First-principles data

MgZn₅S₂Te₄ (space group Cm, no. 8) was studied in rMGGAC (remark: doubtful), where its m_h* (harmonic average over directions) equals 0.372 m0.